According to HSEsol, Mg2Ge3O8 (C2/m) has a calculated least direct gap of 5.80 eV, a density of 4.99 g/cm³ and an energy above competing phases of 30 meV/atom.
According to the study of adsorption in HSE06 (starting from r2SCAN's structures), a (101̄0)-oriented surface of greenockite (CdS) has an adsorption energy of H by HSE06 of 1.12 eV.
At the r2SCAN meta-GGA level, W6Fe7 (R-3m) shows a density of 14.42 g/cm³, an energy above competing phases of 129 meV/atom, a cohesive energy of 6.06 eV/atom and a states at Fermi level of 0.90 per eV per atom.
According to r2SCAN+U, CaF₆Mn₂ (I4/mmm) has a volume of 12 Å³/atom.
At the r2SCAN+rVV10 level, BiGePr (Cmcm) shows a mean linear thermal expansion at 300 K in the full quasi-harmonic approximation by r2SCAN of 12.9 10⁻⁶/K and a share of the positive part of the expansion at 300 K that modes with a negative Grüneisen parameter cancel, by r2SCAN of 0.00 %.
At the r2SCAN meta-GGA level, FeCoSn4 (I422) shows a density of 8.57 g/cm³, an energy above competing phases of 216 meV/atom, a cohesive energy of 3.56 eV/atom and a states at Fermi level of 0.43 per eV per atom.
At the r2SCAN+rVV10 level, the (310) surface of Zn2BeO3 (Cmc21) shows a surface energy of 1.4 J/m2.
At the r2SCAN meta-GGA level, a (102)-oriented surface of stannite-type Cu₂HgSe₄Sn (remark: on (102), next to Se and Sn) shows an energy of H2's fragments side by side in r2SCAN of 0.08 eV.
At the r2SCAN meta-GGA level, B₂LaRu₃ (P6/mmm) shows a calculated band gap of 0.0 eV.
At the r2SCAN meta-GGA level, Ag₅Al₇Ba (Imm2) shows a volume of 19 Å³/atom.
At the HSE06 hybrid DFT level, Bi₈Ga₁₅P₈V (C2) shows a calculated band gap of 0.9 eV.
According to HSE06+D3, HgCdTeSe (R3m) has a formation energy of -0.4 eV/atom.